crystal	space group	system	theory	result
sodium manganese niobium oxide (NaMnNbO₄)	P4₃22	-	PBE+U	unit cell dimension a 6.491 Å; c 8.754 Å
Mg₂AsCl	R3m	-	TASK	calculated direct band gap 1.979 eV
Mg₄ZnS₂Te₃	R3m	-	PET-OMat-S (machine-learned potential)	V/N 29 Å³/atom
ordered Sn₀.₂₅Si₀.₇₅C	P-43m	-	PBEsol	ΔE_f 0.1 eV per atom
HfZr3Se8	I-42m	-	PBE	ΔE_f -1.1 eV per atom
strontium titanium niobium oxide (Sr₂TiNbO₆)	P4/mmm	+1.6% (100) biaxial strain	CHGNet 0.3.0 (machine-learned potential)	V/N 13 Å³/atom
CdZn2S3	P3m1	-1.2% biaxial strain in the (0001) plane	PBE0	calculated bandgap energy 3.1 eV
hafnium niobium silicide (HfNbSi₂)	Pmmm	-	PET-OMat-S (machine-learned potential)	V/N 17 Å³/atom